First-principles data

Formula	Space group	Case	Method	Remark	Result
GaAs	-	H_i–B_Ga center, lowest-energy structure taken separately for each charge	DD-r2SCAN	-	lowest eigenvalue of the elastic dipole tensor in charge state -1, with the Fermi level at the VBM (positive for lattice expansion) -8.9 eV; P2 (principal elastic dipole components ordered P1 ≤ P2 ≤ P3, positive = expansive), q = -1, EF = E_VBM -8.9 eV; largest principal elastic dipole component, q = -1, Fermi level referenced to and set at the VBM (positive sign for lattice dilation) 1.0 eV
corundum (Al2O3)	-	O_i–C_Al center, lowest-energy structure taken separately for each charge	r2SCAN	not checked against measurements	lowest eigenvalue of the elastic dipole tensor in charge state -3, with the Fermi level at the VBM (positive for lattice expansion) 22.0 eV; P2 (principal elastic dipole components ordered P1 ≤ P2 ≤ P3, positive = expansive), q = -3, EF = E_VBM 39.0 eV; largest principal elastic dipole component, q = -3, Fermi level referenced to and set at the VBM (positive sign for lattice dilation) 49.8 eV
Si	-	C_i center, lowest-energy structure taken separately for each charge	r2SCAN	-	lowest eigenvalue of the elastic dipole tensor in charge state +1, with the Fermi level at the VBM (positive for lattice expansion) -3.6 eV; P2 (principal elastic dipole components ordered P1 ≤ P2 ≤ P3, positive = expansive), q = +1, EF = E_VBM 6.2 eV; largest principal elastic dipole component, q = +1, Fermi level referenced to and set at the VBM (positive sign for lattice dilation) 14.8 eV
AlN	-	Ge_N center, lowest-energy structure taken separately for each charge	DD-r2SCAN	not checked against measurements	lowest eigenvalue of the elastic dipole tensor in charge state -1, with the Fermi level at the VBM (positive for lattice expansion) 19.4 eV; P2 (principal elastic dipole components ordered P1 ≤ P2 ≤ P3, positive = expansive), q = -1, EF = E_VBM 32.2 eV; largest principal elastic dipole component, q = -1, Fermi level referenced to and set at the VBM (positive sign for lattice dilation) 32.2 eV
β-Si3N4	-	Cr_Si center, lowest-energy structure taken separately for each charge	r2SCAN	the supercell may bias an open shell's anisotropy; not checked against measurements	P_min (q = 0), lowest principal value of the elastic dipole tensor Pij (P > 0 for expansion) 4.9 eV; median of the three elastic dipole tensor eigenvalues for the defect with charge 0 (positive when the crystal tends to expand) 8.3 eV; largest eigenvalue of the defect force-dipole tensor at charge 0 (positive when the defect expands the lattice) 9.7 eV
A-La2O3	-	V_O–V_La center, lowest-energy structure taken separately for each charge	DD-r2SCAN	the pair may not be bound; not checked against measurements	lowest eigenvalue of the elastic dipole tensor in charge state -3, with the Fermi level at the VBM (positive for lattice expansion) 9.3 eV; P2 (principal elastic dipole components ordered P1 ≤ P2 ≤ P3, positive = expansive), q = -3, EF = E_VBM 16.0 eV; largest principal elastic dipole component, q = -3, Fermi level referenced to and set at the VBM (positive sign for lattice dilation) 18.0 eV
cubic In2O3	-	Cd_In center, lowest-energy structure taken separately for each charge	DD-r2SCAN	the supercell may bias an open shell's anisotropy; not checked against measurements	P_min (q = 0), lowest principal value of the elastic dipole tensor Pij (P > 0 for expansion) 1.1 eV; median of the three elastic dipole tensor eigenvalues for the defect with charge 0 (positive when the crystal tends to expand) 3.4 eV; largest eigenvalue of the defect force-dipole tensor at charge 0 (positive when the defect expands the lattice) 4.3 eV
alpha-quartz SiO2	P3221	Re_Si center, lowest-energy structure taken separately for each charge	DD-r2SCAN	the supercell may bias an open shell's anisotropy; not checked against measurements	lowest eigenvalue of the elastic dipole tensor in charge state +2, with the Fermi level at the VBM (positive for lattice expansion) -2.6 eV; P2 (principal elastic dipole components ordered P1 ≤ P2 ≤ P3, positive = expansive), q = +2, EF = E_VBM -1.6 eV; largest principal elastic dipole component, q = +2, Fermi level referenced to and set at the VBM (positive sign for lattice dilation) 4.1 eV
MnP-type NiSi	Pnma	P on Si's site	r2SCAN	not checked against measurements	lowest eigenvalue of the elastic dipole tensor (positive for lattice expansion) -0.5 eV; intermediate eigenvalue of the elastic dipole tensor (positive for lattice expansion) 0.2 eV; largest principal value of the elastic dipole tensor (positive for lattice expansion) 0.3 eV
beta-Ga2O3	-	C_i center, lowest-energy structure taken separately for each charge	r2SCAN	not checked against measurements	lowest eigenvalue of the elastic dipole tensor in charge state +2, with the Fermi level at the VBM (positive for lattice expansion) 3.2 eV; P2 (principal elastic dipole components ordered P1 ≤ P2 ≤ P3, positive = expansive), q = +2, EF = E_VBM 12.3 eV; largest principal elastic dipole component, q = +2, Fermi level referenced to and set at the VBM (positive sign for lattice dilation) 27.7 eV
4H-SiC	P63mc	interstitial Ir, in its lowest form at each charge	HSE06	not checked against measurements	P_min (q = 0), lowest principal value of the elastic dipole tensor Pij (P > 0 for expansion) 25.1 eV; median of the three elastic dipole tensor eigenvalues for the defect with charge 0 (positive when the crystal tends to expand) 28.5 eV; largest eigenvalue of the defect force-dipole tensor at charge 0 (positive when the defect expands the lattice) 37.5 eV
InGaZnO4	P2/m	N on O's site next to N on O's site, with its cations ordered, in its lowest form at each charge	HSE06	the supercell may bias an open shell's anisotropy; not checked against measurements	lowest eigenvalue of the elastic dipole tensor in charge state +1, with the Fermi level at the VBM (positive for lattice expansion) -5.7 eV; P2 (principal elastic dipole components ordered P1 ≤ P2 ≤ P3, positive = expansive), q = +1, EF = E_VBM -1.0 eV; largest principal elastic dipole component, q = +1, Fermi level referenced to and set at the VBM (positive sign for lattice dilation) 16.9 eV
zinc-blende GaP	F-43m	vacancy of Ga next to a vacancy of P, in its lowest form at each charge	DD-r2SCAN	not checked against measurements	P_min (q = 0), lowest principal value of the elastic dipole tensor Pij (P > 0 for expansion) -2.7 eV; median of the three elastic dipole tensor eigenvalues for the defect with charge 0 (positive when the crystal tends to expand) 2.4 eV; largest eigenvalue of the defect force-dipole tensor at charge 0 (positive when the defect expands the lattice) 2.4 eV
bixbyite Y2O3	-	Si_Y center, lowest-energy structure taken separately for each charge	DD-r2SCAN	not checked against measurements	lowest eigenvalue of the elastic dipole tensor in charge state -1, with the Fermi level at the VBM (positive for lattice expansion) -8.2 eV; P2 (principal elastic dipole components ordered P1 ≤ P2 ≤ P3, positive = expansive), q = -1, EF = E_VBM -4.5 eV; largest principal elastic dipole component, q = -1, Fermi level referenced to and set at the VBM (positive sign for lattice dilation) 10.3 eV
wurtzite BeO	P63mc	C on O's site next to a vacancy of O, in the lowest form on its migration path	r2SCAN	a rival form or path lies close; not checked against measurements	P_min (q = 0), lowest principal value of the elastic dipole tensor Pij (P > 0 for expansion) 8.5 eV; median of the three elastic dipole tensor eigenvalues for the defect with charge 0 (positive when the crystal tends to expand) 15.4 eV; largest eigenvalue of the defect force-dipole tensor at charge 0 (positive when the defect expands the lattice) 16.6 eV
θ-CuAl2	-	Y_Al center	r2SCAN	not checked against measurements	lowest eigenvalue of the elastic dipole tensor (positive for lattice expansion) 3.6 eV; intermediate eigenvalue of the elastic dipole tensor (positive for lattice expansion) 9.4 eV; largest principal value of the elastic dipole tensor (positive for lattice expansion) 19.2 eV
zircon (ZrSiO4)	-	Cu_i center, at the global minimum of its migration energy profile	PBEsol	not checked against measurements	lowest eigenvalue of the elastic dipole tensor in charge state +1, with the Fermi level at the VBM (positive for lattice expansion) 6.6 eV; P2 (principal elastic dipole components ordered P1 ≤ P2 ≤ P3, positive = expansive), q = +1, EF = E_VBM 9.8 eV; largest principal elastic dipole component, q = +1, Fermi level referenced to and set at the VBM (positive sign for lattice dilation) 11.9 eV
HfZrO4	Pc	H_i center, atomically ordered alloy, global-minimum geometry for each charge state q	DD-r2SCAN	not checked against measurements	lowest eigenvalue of the elastic dipole tensor in charge state +1, with the Fermi level at the VBM (positive for lattice expansion) -2.1 eV; P2 (principal elastic dipole components ordered P1 ≤ P2 ≤ P3, positive = expansive), q = +1, EF = E_VBM 3.1 eV; largest principal elastic dipole component, q = +1, Fermi level referenced to and set at the VBM (positive sign for lattice dilation) 5.5 eV
GaN	-	V_Ga–Ca_Ga center, at the global minimum of its migration energy profile	PBEsol	the pair may not be bound; a rival form or path lies close; not checked against measurements	lowest eigenvalue of the elastic dipole tensor in charge state -4, with the Fermi level at the VBM (positive for lattice expansion) 15.3 eV; P2 (principal elastic dipole components ordered P1 ≤ P2 ≤ P3, positive = expansive), q = -4, EF = E_VBM 16.4 eV; largest principal elastic dipole component, q = -4, Fermi level referenced to and set at the VBM (positive sign for lattice dilation) 23.4 eV
monoclinic ZrO2	-	V_O–C_O center, lowest-energy structure taken separately for each charge	DD-r2SCAN	not checked against measurements	P_min (q = 0), lowest principal value of the elastic dipole tensor Pij (P > 0 for expansion) 3.5 eV; median of the three elastic dipole tensor eigenvalues for the defect with charge 0 (positive when the crystal tends to expand) 6.0 eV; largest eigenvalue of the defect force-dipole tensor at charge 0 (positive when the defect expands the lattice) 8.8 eV
Cu	-	V_Cu–Mg_Cu center, at the global minimum of its migration energy profile	r2SCAN	the same calculation in PBEsol missed its lab check	lowest eigenvalue of the elastic dipole tensor (positive for lattice expansion) -0.6 eV; intermediate eigenvalue of the elastic dipole tensor (positive for lattice expansion) 2.2 eV; largest principal value of the elastic dipole tensor (positive for lattice expansion) 3.3 eV
MgO	-	N_O–F_O center, lowest-energy structure taken separately for each charge	r2SCAN	the supercell may bias an open shell's anisotropy; not checked against measurements	lowest eigenvalue of the elastic dipole tensor in charge state +1, with the Fermi level at the VBM (positive for lattice expansion) 3.0 eV; P2 (principal elastic dipole components ordered P1 ≤ P2 ≤ P3, positive = expansive), q = +1, EF = E_VBM 5.0 eV; largest principal elastic dipole component, q = +1, Fermi level referenced to and set at the VBM (positive sign for lattice dilation) 7.8 eV
C11b MoSi2	-	Pt_Mo center	r2SCAN	not checked against measurements	lowest eigenvalue of the elastic dipole tensor (positive for lattice expansion) -1.7 eV; intermediate eigenvalue of the elastic dipole tensor (positive for lattice expansion) 5.1 eV; largest principal value of the elastic dipole tensor (positive for lattice expansion) 5.1 eV
ferroelectric orthorhombic HfO2	-	V_O center, lowest-energy structure taken separately for each charge	DD-r2SCAN	the supercell may bias an open shell's anisotropy; not checked against measurements	lowest eigenvalue of the elastic dipole tensor in charge state +1, with the Fermi level at the VBM (positive for lattice expansion) -4.4 eV; P2 (principal elastic dipole components ordered P1 ≤ P2 ≤ P3, positive = expansive), q = +1, EF = E_VBM -1.2 eV; largest principal elastic dipole component, q = +1, Fermi level referenced to and set at the VBM (positive sign for lattice dilation) 1.0 eV